Task: estimate the r2SCAN result for orthorhombic BeNi₂ (Pnma).
Answer: formation enthalpy -0.3 eV/atom

Task: estimate the r2SCAN result for Ti3GeN2 (P63/mmc).
Answer: formation enthalpy -1.5 eV/atom

Q: What does r2SCAN give for monoclinic Be₅Ti₄Si₃ (Pm)?
A: The formation enthalpy is -0.5 eV/atom.

Task: estimate the r2SCAN+D4 result for Ti3Se4 (P63/m).
Answer: formation enthalpy -1.4 eV/atom

Task: estimate the r2SCAN+rVV10 result for OsPS (P21/c).
Answer: formation enthalpy -0.6 eV/atom

Task: estimate the r2SCAN+rVV10 result for tetragonal K₅O₂Br₃ (P4/mmm).
Answer: formation enthalpy -1.7 eV/atom

Q: What does r2SCAN give for hexagonal CoZrSb (P6₃mc)?
A: The formation enthalpy is -0.6 eV/atom.

Q: What does r2SCAN give for O1-nickel dioxide (P3̄m1)?
A: The formation enthalpy is -0.9 eV/atom.

Q: What does r2SCAN give for hexagonal NdKF₄ (P6̄)?
A: The formation enthalpy is -4.0 eV/atom.

Task: estimate the r2SCAN+rVV10 result for trigonal GaAsHCl (P3m1).
Answer: formation enthalpy -0.6 eV/atom

Task: estimate the r2SCAN result for tetragonal Lu₅CN₄ (P4/nmm).
Answer: formation enthalpy -1.7 eV/atom

As measured, Li2WO4 (R-3) has a formation enthalpy of -1603 kJ/mol.
Task: estimate the r2SCANh result for monoclinic lithium tungstate (C2).
Answer: formation enthalpy -2.4 eV/atom

Q: What does HSE06 give for rhombohedral Be₂SeS (R3m)?
A: The formation enthalpy is -1.0 eV/atom.

Experiment gives K2Zn(CN)4 (Fd-3m) a formation enthalpy of -100 kJ/mol (298 K).
Q: What does r2SCAN give for K2Zn(CN)4 (Fd-3m)?
A: The formation enthalpy is -0.2 eV/atom.

Experiment gives Bi2O3 (P21/c) a formation enthalpy of -573.9 kJ/mol.
Task: estimate the r2SCAN+rVV10 result for Bi2O3 (Iba2).
Answer: formation enthalpy -1.3 eV/atom

Task: estimate the r2SCAN+rVV10 result for tetragonal Be₃Te₅ (P4₂/mmc).
Answer: formation enthalpy -0.3 eV/atom